| crystal | symmetry | theory | result |
|---|---|---|---|
| BiCrS2 | P2/c | r²SCAN | worst-axis ρ_0λ 909 ×10⁻¹⁶ Ω m² |
| MnRhSbO6 | C2/c | r2SCAN+U | worst-axis ρ_0λ 62.4 ×10⁻¹⁶ Ω m²; spin polarization of the current 100 % |
| La4C2S | C2/m | r2SCAN+rVV10 | worst-axis ρ_0λ 101 ×10⁻¹⁶ Ω m² |
| Ba2ZnGa | R3m | r2SCAN+rVV10 | worst-axis ρ_0λ 190 ×10⁻¹⁶ Ω m² |
| TiV2Ru3 | P4/mmm | r²SCAN | worst-axis ρ_0λ 19.9 ×10⁻¹⁶ Ω m²; spin polarization of the current -20 % |
| La3AgC | C2/m | r²SCAN | worst-axis ρ_0λ 50.1 ×10⁻¹⁶ Ω m² |
| Sr4SnP | P4/mmm | r²SCAN | worst-axis ρ_0λ 143 ×10⁻¹⁶ Ω m² |
| Sr4Zn3 | R-3m | r²SCAN | worst-axis ρ_0λ 45.5 ×10⁻¹⁶ Ω m² |
| Sr3Ag | P4/mmm | r²SCAN | worst-axis ρ_0λ 60.8 ×10⁻¹⁶ Ω m² |
| SrLaZn | I4mm | r²SCAN | worst-axis ρ_0λ 230 ×10⁻¹⁶ Ω m² |
| Ba3Sr2Pt2 | C2/m | r²SCAN | worst-axis ρ_0λ 69.5 ×10⁻¹⁶ Ω m²; spin polarization of the current 16 % |
| Sr5Zn3 | P4/mmm | r²SCAN | worst-axis ρ_0λ 49.9 ×10⁻¹⁶ Ω m² |
| Sc5ZrC4 | C2/m | r²SCAN | worst-axis ρ_0λ 126 ×10⁻¹⁶ Ω m² |
| Ca8AuZn2 | C2/m | r²SCAN | worst-axis ρ_0λ 42.6 ×10⁻¹⁶ Ω m² |
| BaCa2Ag2 | I4/mmm | r²SCAN | worst-axis ρ_0λ 51.3 ×10⁻¹⁶ Ω m² |
| Y3AlS | Pnma | r2SCAN+rVV10 | worst-axis ρ_0λ 162 ×10⁻¹⁶ Ω m² |
| Sc3SiN | Cmcm | r²SCAN | worst-axis ρ_0λ 60.7 ×10⁻¹⁶ Ω m² |
| SrLaGa | Cmcm | r²SCAN | worst-axis ρ_0λ 71.3 ×10⁻¹⁶ Ω m² |
| Sr2Ga | Cmcm | r²SCAN | worst-axis ρ_0λ 49.8 ×10⁻¹⁶ Ω m² |
| Y3InO | P-1 | r2SCAN+rVV10 | worst-axis ρ_0λ 107 ×10⁻¹⁶ Ω m² |
| Sr6Au2Ga | Fmmm | r2SCAN+rVV10 | worst-axis ρ_0λ 60.2 ×10⁻¹⁶ Ω m² |
| Ca8ZnAl2 | C2/m | r²SCAN | worst-axis ρ_0λ 240 ×10⁻¹⁶ Ω m² |
| Ba2Ag | Pnma | r²SCAN | worst-axis ρ_0λ 50.6 ×10⁻¹⁶ Ω m² |
| Y3GeN | Cmcm | r²SCAN | worst-axis ρ_0λ 121 ×10⁻¹⁶ Ω m² |